crystal	space group	system	functional	remark	Zn 2p core-level shift relative to the perfect crystal [eV]	initial-state contribution to the Zn 2p core-level shift relative to the perfect crystal [eV]	final-state contribution to the Zn 2p core-level shift relative to the perfect crystal [eV]
InGaZnO4	P2/m	Si on Ga's site next to interstitial O, Ga and Zn ordered in rows, charge +1, on the O site with 1 Ga at 1.94 Å and 3 In at 2.21 to 2.23 Å, atom: Zn with 5 O at 1.94 to 2.41 Å, 3.1 Å from the defect	r²SCAN ΔSCF	such values missed their lab check, which had only other elements	0.51	0.51	0.00